First-principles data

Calculations on an unsupported 8-cation-layer (011) slab cleaved from ferroelectric o-ZrO2 (Pca21) (polar c axis, 1 O²⁻ moved from the negative face to the positive face per 1×2 surface supercell of 76 Å²) with r2SCAN+rVV10 (remark: not checked against measurements; the k-mesh can miss a band edge) yield a χ (bulk CBM, P⁺ surface) of 1.90 eV and a bulk-based EA of the negatively polarized surface of 2.12 eV.

With r2SCAN+rVV10, we obtain for a free-standing (010) slab of monoclinic (P21/c) Hf0.5Zr0.5O2 with 6 cation layers (ordering: alternating Hf/Zr planes, biaxial strain: -3%, adsorbates: none) (remark: not checked against measurements; the k-mesh can miss a band edge) a bulk-referenced EA on the higher-vacuum-level side of the slab of 3.95 eV and an E_ea relative to the bulk conduction-band edge (face with the lower vacuum energy) of 3.91 eV.

Calculations on a free-standing (-111) slab of monoclinic (P21/c) HfO2 with 3 cation layers (clean surface) with one-shot HSE06 on r2SCAN+rVV10 orbitals and geometries (remark: not checked against measurements; the k-mesh can miss a band edge) yield an E_ea relative to the bulk conduction-band edge (mean of both sides) of 2.25 eV.